DFT results

Compound	Symmetry	Case	Theory	Remark	Surface energy [J/m2]
Mn5Rh	P-62m	(10-10) surface, 15.1 Å film	WC	doubtful: it includes the strain energy of another functional's geometry	3.53
Ir5Rh	Amm2	(110) surface, 5.8 Å film	BLYP	doubtful: it includes the strain energy of another functional's geometry	2.01
Sr2ZrSnO6	P21/c	(010) surface, 11.5 Å film	HSE06 hybrid DFT	-	1.30
PbSnO3	C2/m	(110) surface, 12.7 Å film	vdW-DF2	doubtful: it includes the strain energy of another functional's geometry	0.55
ScRuNiSi2	I-4m2	(100) surface, 11.5 Å film	optPBE-vdW	doubtful: it includes the strain energy of another functional's geometry	2.12
Zn3S2Te	P3m1	(11-20) surface, 7.9 Å film	Stillinger-Weber (force field)	-	0.88
Pt3Cu2In	Cmmm	(010) surface, 12.1 Å film	DFT (PBEsol)	-	1.61
MgYSc	P4/nmm	(100) surface, 6.7 Å film	optB88-vdW	doubtful: it includes the strain energy of another functional's geometry	1.20
TiIr2Ga	I4/mmm	(100) surface, 8.1 Å film	r2SCAN meta-GGA	-	2.61
HfZr5C4	C2/m	(100) surface, 20.8 Å film	DFT (PBEsol)	-	1.57
Mg3TiRh4	R-3m	(10-10) surface, 6.3 Å film	PET-OMAD-S (machine-learned potential)	-	2.01
YScIr	P-62m	(10-10) surface, 6.1 Å film	r²SCAN+SOC	-	1.31
Ti3AgTe6	R-3	(11-20) surface, 9.8 Å film	HSEsol	doubtful: it includes the strain energy of another functional's geometry	0.45
Y5Sc4In4	I4/m	(101) surface, 13.2 Å film	vdW-DF3-opt1	doubtful: it includes the strain energy of another functional's geometry	1.36
SrRuSn3	I4mm	(100) surface, 4.8 Å film	TM	doubtful: it includes the strain energy of another functional's geometry	0.97
KLiZnTe2	C2/m	(100) surface, 18.0 Å film	DFT-LDA	doubtful: it includes the strain energy of another functional's geometry	0.42